Simulation summary

| Formula | Space group | Theory | Remark | Formation energy [eV/atom] |
|---|---|---|---|---|
| TbRu2B2 | I4/mmm, #139 | MACE-MPA-0 (machine-learned potential) | - | -0.5 |
| Sr3CaSe4 | Cmmm | PET-OMat-S+D3(BJ) (machine-learned potential) | - | -2.1 |
| ZrRuRhGa | F-43m, #216 | SCAN | doubtful: it includes the strain energy of another functional's geometry | -0.9 |
| SrLaRu2Ge2 | P4mm, #99 | HSE06 hybrid DFT | doubtful: it includes the strain energy of another functional's geometry | -0.7 |
| Ti3CoRh2 | P4/mmm, #123 | r2SCAN meta-GGA | doubtful | -0.7 |
| CrZrWN3 | P3m1, #156 | TM | - | -0.7 |
| ZnIn3PTe3Se | P1 | BEEF-vdW | - | -0.4 |
| Mg2BeHgZn2Te6 | C2, #5 | SCAN+rVV10 | - | -0.5 |